First-principles data

* InB3Sb2As2 in Cm: HLE17 DOS near E$_F$ (about ±0.2 eV) 0.171 states/eV per atom
* MgFeGa in I4mm: hybrid DFT (HSE06) (remark: not the ground state) DOS near E$_F$ (about ±0.2 eV) 0.238 states/eV per atom, spin polarisation near the Fermi level -44.22 %, maximum site-projected spin moment 2.780 μ_B
* Zr2TiAu in P4/mmm: DFT (r2SCAN) DOS near E$_F$ (about ±0.2 eV) 0.858 states/eV per atom, avg. Fermi velocity v$_F$ 2.627 10⁵ m/s, G$_{Hill}$ 45.21 GPa, Young's modulus (Voigt–Reuss–Hill average) 120.5 GPa, elastic modulus C$_{11}$ 183.7 GPa, elastic modulus C$_{12}$ 64.63 GPa
* AuAs in P$\bar{3}$m1, on the lattice of PtAs: hybrid DFT (HSE06) DOS near E$_F$ (about ±0.2 eV) 0.320 states/eV per atom, avg. Fermi velocity v$_F$ 9.788 10⁵ m/s
* Ni3AgN in Pm-3m, No. 221, -1.5% (001) biaxial strain: DFT (r2SCAN) DOS near E$_F$ (about ±0.2 eV) 0.695 states/eV per atom, spin polarisation near the Fermi level -49.04 %, maximum site-projected spin moment 0.364 μ_B, strain energy 5.611 meV/atom, mean in-plane normal stress in the tension-positive convention -5.668 GPa
* V$_2$MoSi in P4$_2$/mmc: LDA (VWN) DOS near E$_F$ (about ±0.2 eV) 0.714 states/eV per atom
* NbNi$_4$Al$_5$ in P4/mmm: BEEF-vdW DOS near E$_F$ (about ±0.2 eV) 0.383 states/eV per atom
* SrTiPt in P4/nmm, on the lattice of SrHfPt: MS0 DOS near E$_F$ (about ±0.2 eV) 1.028 states/eV per atom
* Ta$_4$Nb$_4$MnFe in Cmmm, +2.4% uniaxial strain along [010]: WC DOS near E$_F$ (about ±0.2 eV) 0.785 states/eV per atom
* MgCu2SnTe4 in P-42m: MS-PBEl DOS near E$_F$ (about ±0.2 eV) 0.135 states/eV per atom
* NaMgAu$_2$In$_2$ in P$\bar{3}$m1: DFT (PBEsol) DOS near E$_F$ (about ±0.2 eV) 0.282 states/eV per atom
* HfGe2 in Cmcm, -0.75% biaxial strain in the (001) plane: DFT (LDA) DOS near E$_F$ (about ±0.2 eV) 0.275 states/eV per atom
* Hf$_4$InGeN$_2$ in P$\bar{6}$m2: r2SCAN+SOC DOS near E$_F$ (about ±0.2 eV) 0.362 states/eV per atom
* A15 Cr$_3$Pt in Pm$\bar{3}$n, at 4.5 GPa: r2SCAN+SOC DOS near E$_F$ (about ±0.2 eV) 1.394 states/eV per atom
* Nb$_2$MoAu in Fm$\bar{3}$m: DFT (r2SCAN) (remark: doubtful: the average over energy may be far from the value at the Fermi level itself, and can even change the other way) DOS near E$_F$ (about ±0.2 eV) 0.906 states/eV per atom
* LaYPdZn in F$\bar{4}$3m: hybrid DFT (HSE06) DOS near E$_F$ (about ±0.2 eV) 0.464 states/eV per atom, avg. Fermi velocity v$_F$ 5.121 10⁵ m/s, G$_{Hill}$ 19.27 GPa, Young's modulus (Voigt–Reuss–Hill average) 52.74 GPa, elastic modulus C$_{11}$ 102.3 GPa, elastic modulus C$_{12}$ 48.86 GPa